DFT results

formula; system; method; Wiberg bond order of the Fe–Cl bond; lowest Fe–OH2 Wiberg bond index; largest Fe–O(water) Wiberg bond index
[FeCl(H₂O)₅]2+ in water; octahedral, S = 5/2; ωB97M-V/SMD//B3LYP-D4 with no outer waters; 0.66; 0.19; 0.24